Computed values

formula  symmetry  case  theory  remark  result
BaCaZn  -  (110) film, about 11 Å thick, with La for the outermost Ba  PBEsol  -  average DOS within approximately ±0.2 eV of the Fermi level 1.203 states/eV per atom
Co4Cu(10-11) surface  R-3m  8.5 Å thick  LDA  -  average DOS within approximately ±0.2 eV of the Fermi level 1.100 states/eV per atom; degree of spin polarisation around EF -69.36 %; maximum site-projected spin moment 1.838 μB
Mo6Nb2W(100) surface  C2/m  12.1 Å thick  HSEsol  -  average DOS within approximately ±0.2 eV of the Fermi level 0.488 states/eV per atom
Ag4Mg2Sr(100) surface  I4/mmm  14.3 Å thick  mTASK  -  average DOS within approximately ±0.2 eV of the Fermi level 0.359 states/eV per atom
Sc6AgTe2  P-62m  (10-10) surface, 6.7 Å film  PBEsol  -  average DOS within approximately ±0.2 eV of the Fermi level 1.536 states/eV per atom
AlCo2Ti3(110) surface  P4/mmm  4.0 Å thick  PBEsol  -  average DOS within approximately ±0.2 eV of the Fermi level 1.101 states/eV per atom; maximum site-projected spin moment 0.000 μB
CaCu4Zn2(101) surface  I4/mmm  11.7 Å thick  r²SCAN  doubtful  average DOS within approximately ±0.2 eV of the Fermi level 0.298 states/eV per atom
Ge2La2Sc  P4/mbm  -  r²SCAN  -  average DOS within approximately ±0.2 eV of the Fermi level 0.763 states/eV per atom
Ir6NiGa5  -  (001) film, about 13 Å thick ({110} on the underlying cubic axes), with Cd for the outermost Ga  r²SCAN  -  average DOS within approximately ±0.2 eV of the Fermi level 0.447 states/eV per atom; degree of spin polarisation around EF -20.72 %; maximum site-projected spin moment 1.000 μB
AuCu4Sc5(101) surface  P4/mmm  12.7 Å thick  HSE06  -  average DOS within approximately ±0.2 eV of the Fermi level 0.511 states/eV per atom
Al2CoCuRu2(101) surface  P4/mmm  8.3 Å thick  optB86b-vdW  -  average DOS within approximately ±0.2 eV of the Fermi level 1.074 states/eV per atom
Ru3Si2V  P4/mmm  -  rMS-RPBEl  -  average DOS within approximately ±0.2 eV of the Fermi level 0.428 states/eV per atom; degree of spin polarisation around EF 24.89 %